Within PBEsol+D3(BJ), ordered Cd0.5Zn0.5Te (R3m) (remark: doubtful: it includes the strain energy of another functional's geometry) is found to have an enthalpy of formation of -0.2 eV/atom. In experiments on HfO2 (phase not stated), the electron affinity is 2.5 eV. The (100) surface plane of tetragonal hafnia (7.1 Å thick) was studied in HSE06@PBE, where its electron affinity equals 1.5 eV. Within DFT-r2SCAN, the (100) surface plane of PtNiGeSi (Pmn21) (3.6 Å thick) is found to have a work function of 5.0 eV. Within HSE06@PBE, the (10-10) surface plane of Ca2NH (calcium nitride hydride) (P-3m1) (6.0 Å thick) is found to have a computed Eg (direct) of 2.955 eV.